DFT (r2SCAN) gives Mg2Ac4Ni2O11N in P4/mmm (middle pair) a net spin magnetic moment per cell of 2 μB and a largest local spin magnetic moment μ_spin of 0.592 μB.

r²SCAN+D3(BJ) gives In_Hf in orthorhombic perovskite strontium hafnium oxide in No. 62 (1 in every 8 substituted) a net spin magnetic moment per cell of 1 μB and a largest local spin magnetic moment μ_spin of 0.122 μB.